Computed values

Within DFT (r2SCAN), ZrMn2Pd9 (P4/mmm, tetragonal) is found to have a density of states N(E) averaged over approximately EF ± 0.4 eV of 0.651 states/eV per atom, a DOS spin polarization near EF of -4.02 % and a maximum spin magnetic moment on a single atom of 4.093 Bohr magnetons.